PbAlO(BO3) (Pnma) by AM05, Reuss's bound, as under hydrostatic pressure => K0 63 GPa